Calculated properties

Crystal  System  Theory  Remark  Core-level Si 2p3/2 binding energy (from the vacuum level of the adsorbate-free surface, calibrated to one measured line) [eV]  Core-level Si 2p3/2 binding-energy shift (relative to the substrate's own line) [eV]  Initial-state part of the Si 2p3/2 shift (relative to the substrate's own line) [eV]  Final-state (screening) part of the Si 2p3/2 shift (relative to the substrate's own line) [eV]
Si(100)-(2×1) with the dangling bond of every dimer atom saturated by one H  surface Si atom (bonded to H and 2 Si, and to C of the adsorbate; 0.1 Å above the adsorbate-free surface's top heavy atom) beside reacted COS (inserted into a surface Si-Si bond), coverage 0.85 per nm²  r2SCAN ΔSCF on r2SCAN+rVV10 geometries  its lab check passed, but had no case like this; other products may be lower  104.35  0.50  0.09  0.41